Calculations on Ga₃AlCd₂S₈ (space group C2) with SevenNet-0 (machine-learned potential) yield a bulk modulus K of 35 GPa.

With PET-OMat-S (machine-learned potential), we obtain for CoAuIn2Al2 (space group R-3m) a bulk modulus K of 71 GPa.

With PET-OMAD-S (machine-learned potential), we obtain for Al₃In₃As₅P (space group Cm) a bulk modulus K of 62 GPa.

With DFT-PBEsol, we obtain for NbTaAg₂O₆ (space group R3) a bulk modulus K of 172 GPa.

With PET-OMat-S (machine-learned potential), we obtain for Cs₄PBr (space group R3̄m) a bulk modulus K of 7 GPa.

With DFT-PBEsol, we obtain for WNb₇ (space group Im3̄m) a bulk modulus K of 198 GPa.

Calculations on MgCu2ZrC2 (space group P4/mmm) with MACE-MPA-0 (machine-learned potential) yield a bulk modulus K of 129 GPa.

With PET-OMAD-S (machine-learned potential), we obtain for In4AlAs4Sb (space group I-4) a bulk modulus K of 53 GPa.

Calculations on NbTaO₅ (space group Pmc2₁) with DFT-PBE yield a bulk modulus K of 21 GPa.

Calculations on SnZn₂SiN₄ (space group Pc) with MACE-MPA-0 (machine-learned potential) yield a bulk modulus K of 153 GPa.

With PBEsol+D3(BJ), we obtain for zinc blende ZnO a bulk modulus K of 157 GPa. Experiment gives ZnO (wurtzite, P63mc) a bulk modulus of 144 GPa (Voigt average from measured single-crystal stiffnesses).

With PET-OMAD-S (machine-learned potential), we obtain for W2MoGeSi5 (space group Cm) a bulk modulus K of 206 GPa.

With PET-OMAD-S (machine-learned potential), we obtain for ordered InP₀.₅As₀.₅ (space group I4̄2d) a bulk modulus K of 59 GPa.

Calculations on Sn₂SiGeO₈ (space group Immm) with DFT (LDA) yield a bulk modulus K of 232 GPa.

With DFT-PBE, we obtain for ordered Sn₀.₅Ge₀.₅ (space group P6₃mc) a bulk modulus K of 46 GPa.

Calculations on WGeSi (space group I4mm) with PET-OMat-S (machine-learned potential) yield a bulk modulus K of 188 GPa.

With DFT-PBEsol, we obtain for In₂Cu₃ScO₆ (space group C2/m) a bulk modulus K of 137 GPa.

With MACE-MPA-0+D3(BJ) (machine-learned potential), we obtain for TaLaMg₂O₆ (space group R3̄) a bulk modulus K of 151 GPa.

Calculations on ordered Ta₀.₅Nb₀.₅ (space group Pm3̄m) with DFT-PBE yield a bulk modulus K of 183 GPa.

With PET-OMAD-S (machine-learned potential), we obtain for ordered Na₀.₂₅Li₀.₇₅H (space group Pm3̄m) a bulk modulus K of 39 GPa.

Calculations on InAl₇P₆As₂ (space group C2) with PET-MAD-S 1.6+D3(BJ) (machine-learned potential) yield a bulk modulus K of 76 GPa.

Calculations on Sn₃Cu₂AuNi₆ (space group P3̄m1) with MACE-MPA-0 (machine-learned potential) yield a bulk modulus K of 153 GPa.

With DFT (LDA), we obtain for ordered InSb₀.₇₅P₀.₂₅ (space group P4̄3m) a bulk modulus K of 52 GPa.

Calculations on ilmenite-type MgSnO3 (space group R-3) with DFT-PBE yield a bulk modulus K of 142 GPa.

With MACE-MPA-0 (machine-learned potential), we obtain for Si₅C₃Ge₂ (space group Cm) a bulk modulus K of 130 GPa.

With DFT-PBE, we obtain for ordered InTe₀.₅Se₀.₅ (space group P4/mmm) a bulk modulus K of 44 GPa.

Calculations on MoWSe₃Te (space group C2/m) with MACE-MPA-0+D3(BJ) (machine-learned potential) yield a bulk modulus K of 63 GPa.

Calculations on ordered Cs₀.₂₅Rb₀.₇₅H (space group Pm3̄m) with DFT-PBEsol yield a bulk modulus K of 12 GPa.

With DFT-PBEsol, we obtain for GaInZn₂Sc₂O₈ (space group Cm) a bulk modulus K of 159 GPa.

With WC, we obtain for SnSi (space group F-43m) a bulk modulus K of 59 GPa.

With MACE-MPA-0 (machine-learned potential), we obtain for Ti₂N₂S (space group Cmc2₁) a bulk modulus K of 21 GPa.

Calculations on MgCdZn2O4 (space group Pm) with DFT-PBE yield a bulk modulus K of 114 GPa.